Compound, Case, Functional, Remark, Result
"Si(100)-(2×1), with one F on each dimer atom", "surface F atom (bonded to Si, and to Al of the adsorbate; 0.1 Å above the adsorbate-free surface's top heavy atom) beside intact adsorbed AlMe2Cl, coverage 0.85 per nm²", r2SCAN ΔSCF on r2SCAN+rVV10 geometries, "its lab check passed, but had no case like this; at best metastable, as a reacted form is lower", "F 1s core ionization energy (relative to the vacuum level of the surface with no adsorbate, calibrated using one experimental peak) 693.06 eV"
aluminum nitride, "substitutional Be on the Al site (Be(Al)), charge 0, spin 1/2, about C3v symmetry, nucleus: Al with 4 N at 1.88 to 1.91 Å, 3.75 Å from the atom with the most spin, mean of 6 alike", HSE06 hybrid DFT, the isotropic part lacks core polarization, isotropic component of the aluminum-27 hyperfine interaction -0.85 MHz; axial part b of the aluminum-27 hyperfine interaction (A∥ = A_iso + 2b) 0.35 MHz
bare (111)-oriented nickel surface, "ordered monolayer of the carboxylic acid C5H10O2 (R-COOH → RCOO* + ½ H2, R = butyl), areal density 4.81 nm⁻², 1-molecule supercell", optB88-vdW on rev-vdW-DF2 geometries, not checked against measurements; uncertain by about 0.2 μB, spin moment of the ferromagnetic slab after coating minus that before 0.2 μB per molecule
gas-phase dissociation NbF4(NHtBu) → NbF4 + NHtBu, -, r2SCAN-D4//ωB97X-D3(BJ), not checked against measurements, energy required to break the bond at T = 0 K 3.32 eV